{"formula": "TaPd6Bi", "sg": "P4/mmm", "xc": "SevenNet-0 (machine-learned potential)", "remark": "without LO-TO splitting", "top zone-centre optical mode [cm⁻¹]": 176}
{"formula": "In2Ga5PSb6", "sg": "R3m, no. 160", "case": "pressurized to 1 GPa", "xc": "HSE06", "calculated energy gap [eV]": 0.00}